{"compound": "N₄UY₃", "space_group": "No. 139", "method": "r2SCAN", "density of states at the Fermi level with spin-orbit coupling [per eV per atom]": 0.31}
{"compound": "Ni₂Pt₂V", "space_group": "No. 12", "method": "r2SCAN", "density of states at the Fermi level with spin-orbit coupling [per eV per atom]": 1.05, "cohesive energy with SOC [eV/atom]": 5.14}
{"compound": "CuOSbTe", "space_group": "No. 57", "method": "r2SCAN", "density of states at the Fermi level with spin-orbit coupling [per eV per atom]": 0.05}
{"compound": "Br₃ClIr", "space_group": "No. 9", "method": "r2SCAN+rVV10", "density of states at the Fermi level with spin-orbit coupling [per eV per atom]": 0.46}
{"compound": "Cu₂I₅Tl₂", "space_group": "No. 12", "method": "r2SCAN+rVV10", "density of states at the Fermi level with spin-orbit coupling [per eV per atom]": 0.58}
{"compound": "Ba₂PPt₈", "space_group": "No. 38", "method": "r2SCAN", "density of states at the Fermi level with spin-orbit coupling [per eV per atom]": 0.40}
{"compound": "Ca₂PPd₂Pt₆", "space_group": "No. 38", "method": "r2SCAN", "density of states at the Fermi level with spin-orbit coupling [per eV per atom]": 0.43}
{"compound": "Co₉HfY₂", "space_group": "No. 166", "method": "r2SCAN", "density of states at the Fermi level with spin-orbit coupling [per eV per atom]": 1.09, "cohesive energy with SOC [eV/atom]": 4.73}
{"compound": "EuInPt₄", "space_group": "No. 216", "method": "r2SCAN", "density of states at the Fermi level with spin-orbit coupling [per eV per atom]": 0.85}
{"compound": "Ag₈AuIn₂", "space_group": "No. 12", "method": "r2SCAN", "density of states at the Fermi level with spin-orbit coupling [per eV per atom]": 0.26}
{"compound": "Nb₂Ta₂Ti₃", "space_group": "No. 12", "method": "r2SCAN", "density of states at the Fermi level with spin-orbit coupling [per eV per atom]": 1.55, "cohesive energy with SOC [eV/atom]": 5.90}
{"compound": "Hf₅N₆Nb", "space_group": "No. 12", "method": "r2SCAN", "density of states at the Fermi level with spin-orbit coupling [per eV per atom]": 0.26, "cohesive energy with SOC [eV/atom]": 7.21}
{"compound": "AgAu₄MgZn₂", "space_group": "No. 166", "method": "r2SCAN", "density of states at the Fermi level with spin-orbit coupling [per eV per atom]": 0.26}
{"compound": "MnPt₂Rh₈", "space_group": "No. 12", "method": "r2SCAN", "density of states at the Fermi level with spin-orbit coupling [per eV per atom]": 1.26, "cohesive energy with SOC [eV/atom]": 5.15}
{"compound": "CuHf₂Zn₆", "space_group": "No. 164", "method": "r2SCAN", "density of states at the Fermi level with spin-orbit coupling [per eV per atom]": 0.57, "cohesive energy with SOC [eV/atom]": 2.93}
{"compound": "LaPt₄Zn₆", "space_group": "No. 187", "method": "r2SCAN", "density of states at the Fermi level with spin-orbit coupling [per eV per atom]": 0.29, "cohesive energy with SOC [eV/atom]": 3.68}
{"compound": "Au₂MnPd₆", "space_group": "No. 12", "method": "r2SCAN", "density of states at the Fermi level with spin-orbit coupling [per eV per atom]": 0.66}
{"compound": "In₄IrRh", "space_group": "No. 123", "method": "r2SCAN", "density of states at the Fermi level with spin-orbit coupling [per eV per atom]": 0.45}
{"compound": "K2ZrOsO6", "space_group": "Fm-3m", "method": "r2SCAN", "density of states at the Fermi level with spin-orbit coupling [per eV per atom]": 0.31, "cohesive energy with SOC [eV/atom]": 5.45}
{"compound": "CrIrPt₂", "space_group": "No. 123", "method": "r2SCAN", "density of states at the Fermi level with spin-orbit coupling [per eV per atom]": 1.02, "cohesive energy with SOC [eV/atom]": 5.28}
{"compound": "ordered In₁.₅Ga₀.₅Bi", "space_group": "No. 26", "method": "r2SCAN+rVV10", "density of states at the Fermi level with spin-orbit coupling [per eV per atom]": 0.35}
{"compound": "Ba₃Sn₅", "space_group": "No. 43", "method": "r2SCAN", "density of states at the Fermi level with spin-orbit coupling [per eV per atom]": 0.30}
{"compound": "NaNiS₃U", "space_group": "No. 63", "method": "r2SCAN", "density of states at the Fermi level with spin-orbit coupling [per eV per atom]": 0.31}
{"compound": "Ga₅Hf₂Ni₃", "space_group": "No. 36", "method": "r2SCAN", "density of states at the Fermi level with spin-orbit coupling [per eV per atom]": 0.35}
{"compound": "AuP₂Sc", "space_group": "No. 129", "method": "r2SCAN", "density of states at the Fermi level with spin-orbit coupling [per eV per atom]": 0.31}
{"compound": "ordered Ta₀.₅Nb₀.₅Te₂", "space_group": "No. 187", "method": "r2SCAN+rVV10", "density of states at the Fermi level with spin-orbit coupling [per eV per atom]": 0.41}
{"compound": "Ca3Pd2Pt7", "space_group": "R-3m", "method": "r2SCAN", "density of states at the Fermi level with spin-orbit coupling [per eV per atom]": 0.50}
{"compound": "Hf₂Pd₉Ti", "space_group": "No. 123", "method": "r2SCAN", "density of states at the Fermi level with spin-orbit coupling [per eV per atom]": 0.17}
{"compound": "Al₂AuMn", "space_group": "No. 123", "method": "r2SCAN", "density of states at the Fermi level with spin-orbit coupling [per eV per atom]": 0.35}
{"compound": "FeIr₆Mg", "space_group": "No. 123", "method": "r2SCAN", "density of states at the Fermi level with spin-orbit coupling [per eV per atom]": 0.86, "cohesive energy with SOC [eV/atom]": 5.70}
{"compound": "AuCu₂GeS₄", "space_group": "No. 121", "method": "r2SCAN", "density of states at the Fermi level with spin-orbit coupling [per eV per atom]": 0.70}
{"compound": "Hf₃MgRu₂", "space_group": "No. 123", "method": "r2SCAN", "density of states at the Fermi level with spin-orbit coupling [per eV per atom]": 0.20, "cohesive energy with SOC [eV/atom]": 5.82}